Relaxed structures from a DFT study of these cases:
- (1,3-cyclohexadiene)(p-cymene)ruthenium adsorbed on a full inhibitor layer of bis(dimethylamino)dimethylsilane (bound by SiMe2(NMe2)2 → SiC4H12N* + C2H6N*; 1.1 per nm²) on bare TiN(100)
- the reaction Ru(cymene)(chd) → Ru(cymene)* + chd* (Ru(cymene)(chd) = (1,3-cyclohexadiene)(p-cymene)ruthenium) at a full inhibitor layer of bis(dimethylamino)dimethylsilane (bound by SiMe2(NMe2)2 → SiC4H12N* + C2H6N*; 1.1 per nm²) on bare TiN(100)
- the reaction [C2H6N]* + Ru(cymene)(chd) → [C2H6N]Ru(cymene)* + chd (Ru(cymene)(chd) = (1,3-cyclohexadiene)(p-cymene)ruthenium) at a full inhibitor layer of bis(dimethylamino)dimethylsilane (bound by SiMe2(NMe2)2 → SiC4H12N* + C2H6N*; 1.1 per nm²) on bare TiN(100)
- the reaction Ru(cymene)(chd) → Ru(chd)* + cymene* (Ru(cymene)(chd) = (1,3-cyclohexadiene)(p-cymene)ruthenium) at a full inhibitor layer of bis(dimethylamino)dimethylsilane (bound by SiMe2(NMe2)2 → SiC4H12N* + C2H6N*; 1.1 per nm²) on bare TiN(100)
- (1,3-cyclohexadiene)(p-cymene)ruthenium adsorbed on a full inhibitor layer of bis(dimethylamino)dimethylsilane (bound by SiMe2(NMe2)2 → SiC4H12N* + C2H6N*; 1.1 per nm²), less one molecule per cell, on bare TiN(100)
- the reaction Ru(cymene)(chd) → Ru(cymene)* + chd* (Ru(cymene)(chd) = (1,3-cyclohexadiene)(p-cymene)ruthenium) at a full inhibitor layer of bis(dimethylamino)dimethylsilane (bound by SiMe2(NMe2)2 → SiC4H12N* + C2H6N*; 1.1 per nm²), less one molecule per cell, on bare TiN(100)
- the reaction Ru(cymene)(chd) → Ru(chd)* + cymene* (Ru(cymene)(chd) = (1,3-cyclohexadiene)(p-cymene)ruthenium) at a full inhibitor layer of bis(dimethylamino)dimethylsilane (bound by SiMe2(NMe2)2 → SiC4H12N* + C2H6N*; 1.1 per nm²), less one molecule per cell, on bare TiN(100)
- the reaction [C2H6N]* + Ru(cymene)(chd) → [C2H6N]Ru(cymene)* + chd (Ru(cymene)(chd) = (1,3-cyclohexadiene)(p-cymene)ruthenium) at a full inhibitor layer of bis(dimethylamino)dimethylsilane (bound by SiMe2(NMe2)2 → SiC4H12N* + C2H6N*; 1.1 per nm²), less one molecule per cell, on bare TiN(100)

They can include metastable forms and reference structures, such as a clean host or a free molecule. Learned potentials proposed many of the starting structures, and made any amorphous part.

A slab (C28H58N84RuSi2Ti80), relaxed in r2SCAN+rVV10 with the first 80 atoms held:
253
Lattice="13.3585 0 0 0 13.3585 0 0 0 30" pbc="T T F"
N 0 0 6
N 6.679 0 6
Ti 4.676 0.668 6
Ti 11.355 0.668 6
N 2.672 1.336 6
N 9.351 1.336 6
Ti 0.668 2.004 6
Ti 7.347 2.004 6
N 5.343 2.672 6
N 12.023 2.672 6
Ti 3.34 3.34 6
Ti 10.019 3.34 6
N 1.336 4.008 6
N 8.015 4.008 6
Ti 6.011 4.676 6
Ti 12.691 4.676 6
N 4.008 5.343 6
N 10.687 5.343 6
Ti 2.004 6.011 6
Ti 8.683 6.011 6
N 0 6.679 6
N 6.679 6.679 6
Ti 4.676 7.347 6
Ti 11.355 7.347 6
N 2.672 8.015 6
N 9.351 8.015 6
Ti 0.668 8.683 6
Ti 7.347 8.683 6
N 5.343 9.351 6
N 12.023 9.351 6
Ti 3.34 10.019 6
Ti 10.019 10.019 6
N 1.336 10.687 6
N 8.015 10.687 6
Ti 6.011 11.355 6
Ti 12.691 11.355 6
N 4.008 12.023 6
N 10.687 12.023 6
Ti 2.004 12.691 6
Ti 8.683 12.691 6
Ti 0 0 8.112
Ti 6.679 0 8.112
N 4.676 0.668 8.112
N 11.355 0.668 8.112
Ti 2.672 1.336 8.112
Ti 9.351 1.336 8.112
N 0.668 2.004 8.112
N 7.347 2.004 8.112
Ti 5.343 2.672 8.112
Ti 12.023 2.672 8.112
N 3.34 3.34 8.112
N 10.019 3.34 8.112
Ti 1.336 4.008 8.112
Ti 8.015 4.008 8.112
N 6.011 4.676 8.112
N 12.691 4.676 8.112
Ti 4.008 5.343 8.112
Ti 10.687 5.343 8.112
N 2.004 6.011 8.112
N 8.683 6.011 8.112
Ti 0 6.679 8.112
Ti 6.679 6.679 8.112
N 4.676 7.347 8.112
N 11.355 7.347 8.112
Ti 2.672 8.015 8.112
Ti 9.351 8.015 8.112
N 0.668 8.683 8.112
N 7.347 8.683 8.112
Ti 5.343 9.351 8.112
Ti 12.023 9.351 8.112
N 3.34 10.019 8.112
N 10.019 10.019 8.112
Ti 1.336 10.687 8.112
Ti 8.015 10.687 8.112
N 6.011 11.355 8.112
N 12.691 11.355 8.112
Ti 4.008 12.023 8.112
Ti 10.687 12.023 8.112
N 2.004 12.691 8.112
N 8.683 12.691 8.112
Ti 4.691 0.654 10.219
Ti 11.384 0.654 10.201
N 9.362 1.34 10.233
Ti 0.662 1.983 10.226
Ti 7.336 1.988 10.21
N 12.024 2.672 10.234
Ti 3.337 3.338 10.223
Ti 10.034 3.359 10.229
N 8.012 4.009 10.227
Ti 5.984 4.675 10.212
Ti 12.678 4.697 10.234
N 10.691 5.346 10.24
Ti 2.01 5.999 10.213
Ti 8.712 6.018 10.225
N 0.005 6.683 10.225
N 6.682 6.679 10.23
Ti 11.352 7.335 10.227
Ti 4.676 7.368 10.202
N 2.669 8.024 10.231
N 9.341 8.022 10.235
Ti 0.655 8.683 10.218
Ti 7.312 8.699 10.219
N 12.023 9.359 10.231
Ti 3.391 10.024 10.233
Ti 10.027 10.013 10.22
N 1.344 10.682 10.237
N 8.015 10.689 10.235
Ti 6.002 11.354 10.242
Ti 12.693 11.386 10.208
N 4.005 12.028 10.238
N 10.678 12.026 10.232
Ti 1.985 12.692 10.214
Ti 8.659 12.7 10.229
N 6.676 13.354 10.245
N 0.001 0 10.251
N 2.675 1.325 10.253
N 5.341 2.665 10.257
N 1.33 4.002 10.267
N 4.002 5.348 10.257
N 5.344 9.351 10.265
Ti 2.56 1.313 12.243
Ti 9.365 1.371 12.214
Ti 12.046 2.654 12.225
N 3.349 3.276 12.213
Ti 8.018 4.01 12.205
Ti 6.675 6.648 12.216
Ti 0.085 6.674 12.224
Ti 2.676 8.058 12.212
Ti 9.273 8.056 12.217
Ti 12.044 9.438 12.209
Ti 1.325 10.691 12.219
Ti 8.017 10.691 12.222
Ti 10.657 12.036 12.225
Ti 6.806 0.007 12.323
N 11.336 0.676 12.321
Ti 5.386 2.763 12.272
Ti 1.34 4.021 12.338
N 6.03 4.689 12.349
Ti 10.631 5.237 12.316
N 1.985 6.074 12.332
N 4.665 7.325 12.336
Ti 3.997 11.906 12.254
N 0.65 1.992 12.358
N 7.348 2.023 12.359
N 10.021 3.323 12.404
N 12.708 4.678 12.38
Ti 3.965 5.373 12.353
N 8.678 6.019 12.366
N 0.663 8.698 12.366
N 7.36 8.678 12.373
N 3.342 10.007 12.386
N 10.019 10.023 12.385
N 12.684 11.346 12.359
N 6.02 11.361 12.353
N 2.005 12.682 12.356
N 8.704 12.699 12.396
Ti 13.328 13.309 12.536
Ti 5.4 9.302 12.583
N 4.647 0.683 12.7
N 11.349 7.38 12.664
Ru 3.284 3.712 14.118
Si 4.818 0.363 14.398
Si 11.408 7.115 14.373
H 4.066 11.214 14.426
H 0.55 6.508 14.536
N 13.087 13.309 14.526
N 6.586 0.141 14.634
N 5.486 9.171 14.577
H 11.758 11.688 14.644
N 10.714 5.489 14.662
H 8.724 6.18 14.849
H 3.404 6.299 14.829
H 3.43 8.802 14.826
H 7.546 9.509 14.821
H 6.449 11.424 14.826
H 0.94 1.632 14.932
H 6.985 2.212 14.862
H 12.545 4.446 14.853
H 6.489 4.969 14.888
H 5.839 6.602 14.905
C 3.913 12.172 14.939
C 13.156 7.131 15.039
H 0.178 8.153 15.031
H 2.842 12.388 14.983
H 11.013 13.278 14.989
H 8.373 1.146 15.116
H 8.946 4.451 15.127
H 9.394 8.462 15.079
H 8.071 12.092 15.126
C 11.935 12.667 15.106
H 12.571 1.894 15.2
H 11.091 3.5 15.197
C 0.025 1.142 15.28
C 7.293 1.253 15.28
C 11.56 4.483 15.314
C 9.389 5.442 15.289
H 10.889 9.367 15.258
C 6.995 12.248 15.273
C 3.518 5.398 15.435
C 10.446 8.372 15.365
C 4.349 8.874 15.418
C 6.683 9.157 15.388
C 6.031 5.725 15.535
H 3.136 1.693 15.615
H 4.681 2.59 15.584
H 1.377 4.994 15.583
H 1.852 10.237 15.595
C 4.228 1.592 15.656
H 6.928 8.153 15.766
C 2.361 4.722 15.947
H 4.469 7.933 15.973
H 0.147 10.175 16.02
H 4.252 11.972 15.961
C 4.761 5.2 16.125
H 13.145 6.786 16.078
H 4.18 9.655 16.179
H 12.055 12.495 16.188
H 6.75 5.994 16.311
H 6.581 9.797 16.279
H 0.128 0.929 16.356
H 7.111 1.26 16.362
H 11.669 4.68 16.39
H 9.453 5.608 16.373
H 10.473 8.107 16.428
C 1.164 10.24 16.444
H 6.801 12.264 16.356
H 0.988 12.378 16.581
H 4.46 1.228 16.667
H 0.474 3.24 16.891
H 1.861 8.162 16.955
C 2.412 4.015 17.181
C 1.279 11.545 17.221
C 4.78 4.49 17.307
C 1.396 9.061 17.347
H 2.332 11.717 17.5
C 1.116 3.48 17.746
H 5.727 4.355 17.822
C 3.611 3.924 17.854
H 1.827 1.441 18.036
H 0.282 5.484 17.975
C 0.462 11.485 18.478
C 1.282 2.215 18.583
C 0.414 4.573 18.563
C 0.97 9.116 18.618
H 3.673 3.398 18.8
H 0.303 1.813 18.858
H 12.79 4.236 18.905
H 0.046 12.401 18.884
C 0.33 10.32 19.13
H 1.089 8.263 19.277
H 1.013 4.83 19.44
H 1.822 2.418 19.51
H 13.146 10.27 20.068

A slab (C12H36N84Si2Ti80), relaxed in r2SCAN+rVV10 with the first 80 atoms held:
214
Lattice="13.3585 0 0 0 13.3585 0 0 0 25" pbc="T T F"
N 0 0 6
N 6.679 0 6
Ti 4.676 0.668 6
Ti 11.355 0.668 6
N 2.672 1.336 6
N 9.351 1.336 6
Ti 0.668 2.004 6
Ti 7.347 2.004 6
N 5.343 2.672 6
N 12.023 2.672 6
Ti 3.34 3.34 6
Ti 10.019 3.34 6
N 1.336 4.008 6
N 8.015 4.008 6
Ti 6.011 4.676 6
Ti 12.691 4.676 6
N 4.008 5.343 6
N 10.687 5.343 6
Ti 2.004 6.011 6
Ti 8.683 6.011 6
N 0 6.679 6
N 6.679 6.679 6
Ti 4.676 7.347 6
Ti 11.355 7.347 6
N 2.672 8.015 6
N 9.351 8.015 6
Ti 0.668 8.683 6
Ti 7.347 8.683 6
N 5.343 9.351 6
N 12.023 9.351 6
Ti 3.34 10.019 6
Ti 10.019 10.019 6
N 1.336 10.687 6
N 8.015 10.687 6
Ti 6.011 11.355 6
Ti 12.691 11.355 6
N 4.008 12.023 6
N 10.687 12.023 6
Ti 2.004 12.691 6
Ti 8.683 12.691 6
Ti 0 0 8.112
Ti 6.679 0 8.112
N 4.676 0.668 8.112
N 11.355 0.668 8.112
Ti 2.672 1.336 8.112
Ti 9.351 1.336 8.112
N 0.668 2.004 8.112
N 7.347 2.004 8.112
Ti 5.343 2.672 8.112
Ti 12.023 2.672 8.112
N 3.34 3.34 8.112
N 10.019 3.34 8.112
Ti 1.336 4.008 8.112
Ti 8.015 4.008 8.112
N 6.011 4.676 8.112
N 12.691 4.676 8.112
Ti 4.008 5.343 8.112
Ti 10.687 5.343 8.112
N 2.004 6.011 8.112
N 8.683 6.011 8.112
Ti 0 6.679 8.112
Ti 6.679 6.679 8.112
N 4.676 7.347 8.112
N 11.355 7.347 8.112
Ti 2.672 8.015 8.112
Ti 9.351 8.015 8.112
N 0.668 8.683 8.112
N 7.347 8.683 8.112
Ti 5.343 9.351 8.112
Ti 12.023 9.351 8.112
N 3.34 10.019 8.112
N 10.019 10.019 8.112
Ti 1.336 10.687 8.112
Ti 8.015 10.687 8.112
N 6.011 11.355 8.112
N 12.691 11.355 8.112
Ti 4.008 12.023 8.112
Ti 10.687 12.023 8.112
N 2.004 12.691 8.112
N 8.683 12.691 8.112
Ti 4.693 0.659 10.22
Ti 11.384 0.653 10.204
N 2.677 1.333 10.239
N 9.359 1.338 10.236
Ti 0.659 1.971 10.215
Ti 7.329 1.989 10.225
N 5.341 2.668 10.235
N 12.023 2.672 10.234
Ti 3.345 3.329 10.217
Ti 10.024 3.356 10.228
N 1.331 4.001 10.236
N 8.013 4.008 10.23
Ti 6.006 4.672 10.217
Ti 12.672 4.696 10.235
N 10.688 5.344 10.237
N 4.007 5.351 10.235
Ti 2 6.018 10.222
Ti 8.714 6.017 10.229
N 0 6.681 10.232
N 6.681 6.678 10.236
Ti 11.355 7.332 10.21
Ti 4.678 7.373 10.2
N 2.671 8.021 10.231
N 9.345 8.019 10.239
Ti 0.657 8.677 10.225
Ti 7.316 8.696 10.224
N 12.025 9.357 10.24
Ti 3.379 10.015 10.226
Ti 10.027 10.008 10.221
N 1.342 10.685 10.239
N 8.017 10.687 10.236
Ti 6.006 11.353 10.233
Ti 12.697 11.387 10.21
N 4.003 12.026 10.24
N 10.68 12.024 10.235
Ti 1.984 12.705 10.219
Ti 8.662 12.699 10.227
N 6.677 13.353 10.24
N 0.002 -0.001 10.255
N 5.345 9.355 10.257
Ti 2.585 1.368 12.221
Ti 9.363 1.367 12.218
Ti 12.05 2.656 12.22
Ti 5.36 2.766 12.23
Ti 1.343 4.011 12.213
Ti 8.009 4.008 12.214
Ti 3.981 5.35 12.221
Ti 0.102 6.656 12.238
Ti 6.67 6.655 12.221
Ti 2.683 8.039 12.225
Ti 9.273 8.054 12.226
Ti 12.048 9.432 12.22
Ti 1.327 10.69 12.22
Ti 8.017 10.684 12.223
Ti 3.981 11.928 12.234
Ti 10.663 12.034 12.224
N 11.339 0.672 12.33
Ti 10.641 5.229 12.312
N 4.67 7.324 12.318
N 6.012 11.363 12.349
N 2.015 12.693 12.349
Ti 6.803 13.344 12.309
N 0.668 2.012 12.366
N 7.344 2.013 12.367
N 3.336 3.337 12.385
N 10.018 3.32 12.399
N 6.005 4.684 12.397
N 12.7 4.677 12.372
N 2.015 6.017 12.396
N 8.679 6.019 12.37
N 0.666 8.691 12.382
N 7.352 8.678 12.386
N 3.332 10.02 12.365
N 10.022 10.018 12.388
N 12.684 11.347 12.369
N 8.706 12.694 12.392
Ti 5.364 9.327 12.52
Ti 13.349 13.325 12.54
N 4.657 0.677 12.683
N 11.363 7.37 12.706
Si 4.896 0.508 14.392
Si 11.38 7.069 14.407
N 13.238 0.006 14.525
N 5.236 9.153 14.522
N 6.614 0.051 14.647
H 3.141 9.074 14.647
N 10.718 5.419 14.664
H 0.52 6.503 14.664
H 4.037 11.499 14.722
H 11.676 11.977 14.692
H 1.464 1.338 14.839
H 12.588 4.447 14.838
H 7.334 2.032 14.854
H 5.152 2.971 14.928
H 8.704 6.041 14.872
H 7.289 9.199 14.939
H 6.237 11.331 14.852
H 9.291 8.346 15.009
H 7.935 11.825 15.048
H 2.779 12.712 15.038
H 8.547 0.762 15.07
H 11.174 3.407 15.066
H 8.984 4.31 15.091
H 3.961 7.553 15.1
C 4.029 8.66 15.137
C 3.846 12.502 15.134
C 13.106 7.113 15.152
H 0.119 8.14 15.169
C 12.096 12.841 15.224
H 11.287 0.232 15.339
C 0.573 0.96 15.348
C 7.503 1.041 15.267
C 4.589 2.112 15.314
H 3.533 2.389 15.267
C 11.59 4.402 15.267
C 9.393 5.31 15.287
H 6.519 7.652 15.323
C 6.369 8.754 15.319
H 10.744 9.293 15.28
C 6.892 12.1 15.256
C 10.326 8.285 15.362
H 13.311 1.845 15.592
H 13.055 6.75 16.184
H 3.965 8.943 16.201
H 4.085 12.414 16.199
H 12.357 12.493 16.237
H 0.891 0.524 16.31
H 6.771 12.138 16.347
H 7.366 1.07 16.356
H 4.864 2 16.368
H 11.657 4.523 16.357
H 9.452 5.44 16.376
H 10.287 8.018 16.423
H 6.254 9.051 16.374

A slab (C22H50N84RuSi2Ti80), relaxed in r2SCAN+rVV10 with the first 80 atoms held:
239
Lattice="13.3585 0 0 0 13.3585 0 0 0 30" pbc="T T F"
N 0 0 6
N 6.679 0 6
Ti 4.676 0.668 6
Ti 11.355 0.668 6
N 2.672 1.336 6
N 9.351 1.336 6
Ti 0.668 2.004 6
Ti 7.347 2.004 6
N 5.343 2.672 6
N 12.023 2.672 6
Ti 3.34 3.34 6
Ti 10.019 3.34 6
N 1.336 4.008 6
N 8.015 4.008 6
Ti 6.011 4.676 6
Ti 12.691 4.676 6
N 4.008 5.343 6
N 10.687 5.343 6
Ti 2.004 6.011 6
Ti 8.683 6.011 6
N 0 6.679 6
N 6.679 6.679 6
Ti 4.676 7.347 6
Ti 11.355 7.347 6
N 2.672 8.015 6
N 9.351 8.015 6
Ti 0.668 8.683 6
Ti 7.347 8.683 6
N 5.343 9.351 6
N 12.023 9.351 6
Ti 3.34 10.019 6
Ti 10.019 10.019 6
N 1.336 10.687 6
N 8.015 10.687 6
Ti 6.011 11.355 6
Ti 12.691 11.355 6
N 4.008 12.023 6
N 10.687 12.023 6
Ti 2.004 12.691 6
Ti 8.683 12.691 6
Ti 0 0 8.112
Ti 6.679 0 8.112
N 4.676 0.668 8.112
N 11.355 0.668 8.112
Ti 2.672 1.336 8.112
Ti 9.351 1.336 8.112
N 0.668 2.004 8.112
N 7.347 2.004 8.112
Ti 5.343 2.672 8.112
Ti 12.023 2.672 8.112
N 3.34 3.34 8.112
N 10.019 3.34 8.112
Ti 1.336 4.008 8.112
Ti 8.015 4.008 8.112
N 6.011 4.676 8.112
N 12.691 4.676 8.112
Ti 4.008 5.343 8.112
Ti 10.687 5.343 8.112
N 2.004 6.011 8.112
N 8.683 6.011 8.112
Ti 0 6.679 8.112
Ti 6.679 6.679 8.112
N 4.676 7.347 8.112
N 11.355 7.347 8.112
Ti 2.672 8.015 8.112
Ti 9.351 8.015 8.112
N 0.668 8.683 8.112
N 7.347 8.683 8.112
Ti 5.343 9.351 8.112
Ti 12.023 9.351 8.112
N 3.34 10.019 8.112
N 10.019 10.019 8.112
Ti 1.336 10.687 8.112
Ti 8.015 10.687 8.112
N 6.011 11.355 8.112
N 12.691 11.355 8.112
Ti 4.008 12.023 8.112
Ti 10.687 12.023 8.112
N 2.004 12.691 8.112
N 8.683 12.691 8.112
Ti 4.694 0.659 10.162
Ti 11.391 0.675 10.206
N 9.362 1.342 10.224
Ti 7.335 1.988 10.219
N 5.341 2.663 10.244
Ti 3.334 3.315 10.22
Ti 10.026 3.363 10.221
N 8.011 4.008 10.222
Ti 6.001 4.67 10.219
N 4.003 5.345 10.239
N 10.686 5.349 10.238
Ti 1.995 6.004 10.236
Ti 8.701 6.023 10.21
N -0.001 6.675 10.246
N 6.673 6.68 10.23
Ti 11.353 7.332 10.229
Ti 4.675 7.376 10.198
N 2.669 8.017 10.234
N 9.339 8.022 10.222
Ti 0.658 8.671 10.225
Ti 7.308 8.699 10.222
N 12.026 9.359 10.234
Ti 3.378 10.018 10.227
Ti 10.022 10.009 10.214
N 1.347 10.687 10.234
N 8.018 10.688 10.224
Ti 6.01 11.351 10.221
Ti 12.704 11.384 10.194
N 4.009 12.029 10.249
N 10.686 12.029 10.223
Ti 1.991 12.716 10.229
Ti 8.668 12.698 10.21
N 6.679 13.354 10.221
N 0.008 0.003 10.263
N 2.684 1.329 10.29
Ti 0.674 1.978 10.268
N 12.034 2.677 10.272
N 1.331 3.995 10.288
Ti 12.68 4.685 10.255
N 5.341 9.355 10.255
Ti 9.365 1.369 12.203
Ti 5.379 2.759 12.242
Ti 8.007 4.008 12.201
Ti 3.986 5.352 12.222
Ti 6.66 6.659 12.213
Ti 2.678 8.032 12.226
Ti 9.262 8.076 12.202
Ti 12.047 9.435 12.206
Ti 1.334 10.69 12.211
Ti 8.017 10.688 12.21
Ti 4.001 11.943 12.245
Ti 10.662 12.028 12.203
N 11.339 0.671 12.31
Ti 2.655 1.316 12.343
Ti 12.016 2.69 12.301
N 3.372 3.335 12.333
Ti 1.347 4.01 12.336
Ti 10.599 5.262 12.311
N 8.654 6.031 12.315
Ti 0.089 6.648 12.256
N 4.665 7.329 12.328
N 12.681 11.345 12.322
N 6.019 11.366 12.328
N 8.719 12.693 12.346
Ti 6.822 13.331 12.283
N 0.676 2.002 12.359
N 7.354 2.009 12.357
N 10.009 3.331 12.406
N 6.008 4.684 12.395
N 12.679 4.696 12.396
N 2.012 6.015 12.412
N 0.66 8.694 12.386
N 7.341 8.684 12.388
N 3.338 10.027 12.357
N 10.023 10.03 12.368
N 2.033 12.658 12.35
Ti 13.339 0.021 12.512
Ti 5.355 9.34 12.525
N 11.33 7.385 12.654
N 4.713 0.687 12.838
Ru 0.739 1.762 14.402
Si 11.216 7.177 14.371
Si 5.216 0.556 14.502
N 5.197 9.224 14.526
H 3.083 3.453 14.607
N 10.365 5.623 14.633
N 13.061 13.189 14.551
N 6.9 13.27 14.589
H 7.912 1.773 14.739
H 3.127 9.559 14.71
H 1.398 11.953 14.746
H 8.937 0.326 14.828
H 11.211 0.785 14.804
H 6.071 2.879 14.813
H 0.21 6.368 14.794
H 8.436 6.513 14.767
H 9.249 8.746 14.806
H 13.192 11.105 14.832
H 6.353 11.216 14.781
H 8.103 11.559 14.799
H 11.126 12.356 14.816
H 12.065 4.408 14.901
H 7.22 8.834 14.904
H 4.328 11.638 14.859
H 8.472 4.76 14.968
H 2.629 6.071 15
C 7.974 0.758 15.123
H 10.517 3.59 15.111
H 0.028 8.116 15.055
C 7.112 11.917 15.122
C 0.374 12.025 15.117
C 11.728 13.241 15.122
C 2.172 3.244 15.153
C 9.011 5.693 15.189
C 12.895 7.147 15.172
H 3.656 7.926 15.181
C 10.233 8.525 15.229
C 3.933 8.997 15.187
H 10.793 9.465 15.201
H 3.11 12.884 15.219
C 11.061 4.523 15.295
H 6.137 7.489 15.319
C 6.236 8.597 15.306
C 4.162 12.621 15.326
C 5.402 2.21 15.371
H 4.48 2.75 15.545
C 1.588 4.409 15.853
C 2.174 2.019 15.967
C 2.404 5.647 15.988
H 3.047 1.409 16.145
H 7.952 0.789 16.221
H 12.797 6.941 16.242
H 3.968 9.297 16.247
H 7.122 11.926 16.221
H 0.4 12.052 16.21
H 11.754 13.217 16.221
H 5.881 2.049 16.342
C 13.304 2.742 16.334
H 9.044 5.803 16.282
H 10.08 8.248 16.278
C 0.411 4.135 16.433
H 11.114 4.678 16.381
H 6.206 8.919 16.36
H 4.39 12.486 16.387
H 3.37 5.427 16.458
C 0.962 1.767 16.632
H 1.908 6.418 16.579
H 12.302 2.517 16.692
H 13.238 4.842 17.061
H 2.199 12.596 17.139
H 13.233 0.167 17.548
C 0.765 0.77 17.755
C 1.946 13.2 18.006
H 2.832 0.419 18.285
H 1.721 12.523 18.833
H 12.949 2.18 18.948
C 0.482 1.562 19.042
H 1.323 2.223 19.269
H 0.346 0.881 19.885
